First-principles data

| Crystal | Space group | Case | Theory | Remark | Result |
|---|---|---|---|---|---|
| VPd3 | #221 | - | mBEEF | doubtful: the average over energy may be far from the value at the Fermi level itself, and can even change the other way | electronic DOS in a window of about ±0.4 eV centered on the Fermi energy 1.111 states/eV per atom; near-EF spin polarization 66.89 % |
| Co2HfSi2 | #139 | Sr-for-Hf substitution (SrHf), substitution level 1/5 | hybrid DFT (HSE06) | - | electronic DOS in a window of about ±0.4 eV centered on the Fermi energy 0.272 states/eV per atom |
| ordered MgIn0.8Ga0.2 | #123 | - | r2SCAN+rVV10+SOC | - | electronic DOS in a window of about ±0.4 eV centered on the Fermi energy 0.348 states/eV per atom |
| La13Zn2 | #2 | - | hybrid DFT (HSE06) | - | electronic DOS in a window of about ±0.4 eV centered on the Fermi energy 1.101 states/eV per atom |
| VNi2Si3 | #160 | neutral vacant Ni site (Va(Ni)) (next to 5 Si and 3 V), cell size N_atoms = 24 | HISS | - | electronic DOS in a window of about ±0.4 eV centered on the Fermi energy 0.238 states/eV per atom |
| TaNiPt | #59 | - | DFT (r2SCAN) | - | electronic DOS in a window of about ±0.4 eV centered on the Fermi energy 0.617 states/eV per atom |
| scandium monogermanide | #63 | As-for-Ge substitution (AsGe), 25% As doping | DFT (PBEsol) | - | electronic DOS in a window of about ±0.4 eV centered on the Fermi energy 0.442 states/eV per atom |
| Zr3IrRhAuZn3 | #143 | - | DFT (r2SCAN) | - | electronic DOS in a window of about ±0.4 eV centered on the Fermi energy 0.574 states/eV per atom |
| CuSbTe | #198 | - | PBEsol+D3 | - | electronic DOS in a window of about ±0.4 eV centered on the Fermi energy 0.501 states/eV per atom |
| ordered In0.625Ga0.375Te | #139 | neutral vacant Ga site (VGa) (site 2 of 2), cell size N_atoms = 32 | r2SCAN+SOC | - | electronic DOS in a window of about ±0.4 eV centered on the Fermi energy 0.360 states/eV per atom |
| SrRhNiGa2 | #119 | neutral C interstitial (C(i)), cell size N_atoms = 25 | r2SCAN+SOC | - | electronic DOS in a window of about ±0.4 eV centered on the Fermi energy 0.439 states/eV per atom |
| Ca3Mg2Ag | #12 | neutral antisite Ag on the Mg sublattice (AgMg) (next to 4 Ag, 8 Ca and 2 Mg), cell size N_atoms = 36 | DFT (r2SCAN) | - | electronic DOS in a window of about ±0.4 eV centered on the Fermi energy 0.733 states/eV per atom |
| AuAl | #162 | Tl-for-Al substitution (TlAl), substitution level 1/18 | rev-vdW-DF2 | - | electronic DOS in a window of about ±0.4 eV centered on the Fermi energy 0.216 states/eV per atom |
| zirconium tritelluride | #11 | S-for-Te substitution (STe) (site 1 of 3), substitution level 1/24 | vdW-DF3-opt1 | - | electronic DOS in a window of about ±0.4 eV centered on the Fermi energy 0.329 states/eV per atom |
| Pd2CuIn | #123 | neutral B interstitial (B(i)), cell size N_atoms = 32 | r2SCAN+SOC | - | electronic DOS in a window of about ±0.4 eV centered on the Fermi energy 0.290 states/eV per atom |
| Au3Ag | #65 | neutral vacant Au site (VAu) (next to 4 Ag and 8 Au), cell size N_atoms = 32 | hybrid DFT (HSE06) | - | electronic DOS in a window of about ±0.4 eV centered on the Fermi energy 0.230 states/eV per atom |
| ordered VSe0.75S1.25 | #8 | - | rVV10 | - | electronic DOS in a window of about ±0.4 eV centered on the Fermi energy 0.646 states/eV per atom; near-EF spin polarization 14.44 %; highest spin magnetic moment among all atomic sites 0.792 μ_B; E_mix (ref. VSe2 and VS2, both P-3m1) -2.470 meV/atom |
| Ca3Mg2Ga4 | #12 | neutral H interstitial (H(i)), cell size N_atoms = 27 | N12 | - | electronic DOS in a window of about ±0.4 eV centered on the Fermi energy 0.456 states/eV per atom |
| XA-type Fe2CoSi | - | - | r2SCAN+rVV10 | - | electronic DOS in a window of about ±0.4 eV centered on the Fermi energy 0.515 states/eV per atom; near-EF spin polarization -4.20 %; highest spin magnetic moment among all atomic sites 2.807 μ_B |
| LiNi2P2 | #139 | - | WC | - | electronic DOS in a window of about ±0.4 eV centered on the Fermi energy 0.507 states/eV per atom |
| TiTa2AlC2 | #194 | neutral vacant C site (VC), cell size N_atoms = 48 | DFT (r2SCAN) | - | electronic DOS in a window of about ±0.4 eV centered on the Fermi energy 0.273 states/eV per atom |
| Ca2Pd4SnGe3 | #115 | As-for-Ge substitution (AsGe) (4-fold site), substitution level 1/12 | DFT (r2SCAN) | - | electronic DOS in a window of about ±0.4 eV centered on the Fermi energy 0.459 states/eV per atom |
| Nb2BAs | P63/mmc | Sb substituting for As, 1 in 8 | DFT-LDA | - | electronic DOS in a window of about ±0.4 eV centered on the Fermi energy 0.319 states/eV per atom |
| LaNi4B | #191 | C-for-B substitution (CB), substitution level 1/6 | BEEF-vdW | - | electronic DOS in a window of about ±0.4 eV centered on the Fermi energy 0.584 states/eV per atom |